Calculated properties

gas-phase ion-pair formation e⁻ + PH2(OiPr) → PH2⁻ + OiPr⁺ (rearranged) + e⁻; ωB97M-V//ωB97X-D3(BJ) (remark: not checked against measurements); 0 K thermochemical limit for the reaction 7.76 eV
gas-phase dissociative ionization e⁻ + AlMe3(NMe3) → AlMe2(NMe3) + CH3⁺ + 2 e⁻; r2SCAN-D4//ωB97X-D3(BJ) (remark: not checked against measurements); 0 K thermochemical limit for the reaction 13.54 eV
the gas-phase dissociative electron attachment e⁻ + Mo(CO)4(PF3) → Mo(CO)4 + PF3⁻; ωB97M-V//ωB97X-D3(BJ) (remark: not checked against measurements); 0 K thermochemical limit for the reaction 1.85 eV
gas-phase dissociative ionization e⁻ + SeMe(iPr) → SeMe + iPr⁺ + 2 e⁻; PBE0-D3(BJ)//ωB97X-D3(BJ) (remark: not checked against measurements); 0 K thermochemical limit for the reaction 9.80 eV
the gas-phase dissociative ionization e⁻ + Hf(OMe)4 → Hf(OMe)3⁺ + OCH3 + 2 e⁻; B2GP-PLYP-D3(BJ)//ωB97X-D3(BJ) (remark: not checked against measurements); 0 K thermochemical limit for the reaction 11.06 eV
the gas-phase dissociative electron attachment e⁻ + WSCl2 → WSCl + Cl⁻; ωB97M-V//ωB97X-D3(BJ) (remark: not checked against measurements; a ground state's spin is unsure); 0 K thermochemical limit for the reaction 0.96 eV
gas-phase ion-pair formation e⁻ + Ta(NtBu)H → Ta(NtBu)⁺ + H⁻ + e⁻; B2GP-PLYP-D3(BJ)//ωB97X-D3(BJ) (remark: not checked against measurements; a ground state's spin is unsure; lacks the spin-orbit correction); 0 K thermochemical limit for the reaction 8.71 eV
gas-phase dissociative electron attachment e⁻ + FeCp(OH) → Fe(OH) + Cp⁻; PBE0-D3(BJ)//ωB97X-D3(BJ) (remark: not checked against measurements; a ground state's spin is unsure); 0 K thermochemical limit for the reaction 1.81 eV
electron-induced loss of a singly charged iodine cation from gas-phase SiHClI leaving neutral SiHCl and 2 free electrons; CCSD(T)//ωB97X-D3(BJ) (remark: not checked against measurements); 0 K thermochemical limit for the reaction 12.06 eV
Cl-loss channel forming GeClBr⁻ in DEA to gaseous GeCl₂Br; CCSD(T)//ωB97X-D3(BJ) (remark: not checked against measurements); 0 K thermochemical limit for the reaction 0.39 eV
dissociation of an isolated SF₄Br molecule into SF₄ and Br⁻ upon capture of a free electron; ωB97M-V//ωB97X-D3(BJ) (remark: not checked against measurements; a species has a lower, rearranged form; the neutral has a lower form); 0 K thermochemical limit for the reaction -4.11 eV
dissociation of an isolated ZrF₄(OH₂) molecule into ZrF₃(OH₂) and F⁻ upon capture of a free electron; B2GP-PLYP-D3(BJ)//ωB97X-D3(BJ) (remark: not checked against measurements); 0 K thermochemical limit for the reaction 3.38 eV
gas-phase dissociative ionization e⁻ + Si(CH2tBu)Cl3 → Si(CH2tBu)Cl2⁺ + Cl + 2 e⁻; B2GP-PLYP-D3(BJ)//ωB97X-D3(BJ) (remark: not checked against measurements); 0 K thermochemical limit for the reaction 11.52 eV
electron-attachment-induced dissociation of gaseous NiBr into Br⁻ and a neutral nickel atom; CCSD(T)//ωB97X-D3(BJ) (remark: not checked against measurements); 0 K thermochemical limit for the reaction 0.12 eV
dissociation of an isolated CHCl₃ molecule into CHCl₂ and Cl⁻ upon capture of a free electron; r2SCAN-D4//ωB97X-D3(BJ) (remark: not checked against measurements); 0 K thermochemical limit for the reaction -0.60 eV
gas-phase dissociative electron attachment e⁻ + InH2(iPr) → InH(iPr) + H⁻; CCSD(T)//ωB97X-D3(BJ) (remark: not checked against measurements); 0 K thermochemical limit for the reaction 2.25 eV
electron-induced loss of a singly charged chlorine cation from gas-phase FeCl₂(CO)₃ leaving neutral FeCl(CO)₃ and 2 free electrons; r2SCAN-D4//ωB97X-D3(BJ) (remark: not checked against measurements; a ground state's spin is unsure); 0 K thermochemical limit for the reaction 14.99 eV
gas-phase dissociative ionization e⁻ + AlH2(nBu) → AlH(nBu)⁺ + H + 2 e⁻; CCSD(T)//ωB97X-D3(BJ) (remark: not checked against measurements); 0 K thermochemical limit for the reaction 9.58 eV
gas-phase dissociative electron attachment e⁻ + Sn(CH2tBu)Cl3 → SnCl3⁻ + CH2tBu; B2GP-PLYP-D3(BJ)//ωB97X-D3(BJ) (remark: not checked against measurements); 0 K thermochemical limit for the reaction -1.23 eV
gas-phase dissociative ionization e⁻ + ZrCl3(StBu) → ZrCl3⁺ + StBu + 2 e⁻; PBE0-D3(BJ)//ωB97X-D3(BJ) (remark: not checked against measurements); 0 K thermochemical limit for the reaction 11.43 eV
the gas-phase dissociative ionization e⁻ + Si(tBu)Cl2 → Si(tBu)Cl + Cl⁺ + 2 e⁻; ωB97M-V//ωB97X-D3(BJ) (remark: not checked against measurements); 0 K thermochemical limit for the reaction 16.33 eV
electron-induced loss of a singly charged chlorine cation from gas-phase GaCl₂I leaving neutral GaClI and 2 free electrons; r2SCAN-D4//ωB97X-D3(BJ) (remark: not checked against measurements); 0 K thermochemical limit for the reaction 17.01 eV
the gas-phase dissociative ionization e⁻ + Ru(cod)(CO)2 → Ru(CO)2 + cod⁺ + 2 e⁻, cod: 1,5-cyclooctadiene; B2GP-PLYP-D3(BJ)//ωB97X-D3(BJ) (remark: not checked against measurements); 0 K thermochemical limit for the reaction 11.51 eV
gas-phase ion-pair formation e⁻ + SiMeF3 → SiF3⁻ + CH3⁺ + e⁻; CCSD(T)//ωB97X-D3(BJ) (remark: not checked against measurements); 0 K thermochemical limit for the reaction 11.79 eV
the gas-phase dissociative electron attachment e⁻ + YHEt2 → YHEt⁻ + C2H5; ωB97M-V//ωB97X-D3(BJ) (remark: not checked against measurements); 0 K thermochemical limit for the reaction 2.04 eV
dissociation of an isolated MoOCl₃ molecule into MoOCl₂ and Cl⁻ upon capture of a free electron; CCSD(T)//ωB97X-D3(BJ) (remark: not checked against measurements; some of this molecule's thresholds have a large triples correction); 0 K thermochemical limit for the reaction -0.24 eV
gas-phase ion-pair formation e⁻ + n-C3F7I → CF2ICF2⁻ (as loosely held pieces) + CF3⁺ + e⁻, parent molecule: heptafluoro-1-iodopropane; r2SCAN-D4//ωB97X-D3(BJ) (remark: not checked against measurements); 0 K thermochemical limit for the reaction 9.73 eV
gas-phase ion-pair formation e⁻ + NEt3 → CH3CH2N(CH2)CH2CH3⁺ + CH3⁻ + e⁻, parent molecule: triethylamine; r2SCAN-D4//ωB97X-D3(BJ) (remark: not checked against measurements); 0 K thermochemical limit for the reaction 8.52 eV
gas-phase dissociative ionization e⁻ + Zr(MeCp)2Me → Zr(MeCp)2⁺ + CH3 + 2 e⁻; B2GP-PLYP-D3(BJ)//ωB97X-D3(BJ) (remark: not checked against measurements); 0 K thermochemical limit for the reaction 8.00 eV
the gas-phase dissociative ionization e⁻ + ZnCl(NiPr2) → ZnCl + NiPr2⁺ (rearranged) + 2 e⁻; r2SCAN-D4//ωB97X-D3(BJ) (remark: not checked against measurements); 0 K thermochemical limit for the reaction 8.10 eV
electron-impact fragmentation of MnOCl gas into the cation MnCl⁺ and the atomic anion O⁻; B2GP-PLYP-D3(BJ)//ωB97X-D3(BJ) (remark: not checked against measurements); 0 K thermochemical limit for the reaction 10.25 eV
dissociation of an isolated BiF₂ molecule into BiF and F⁻ upon capture of a free electron; ωB97M-V//ωB97X-D3(BJ) (remark: not checked against measurements); 0 K thermochemical limit for the reaction 0.47 eV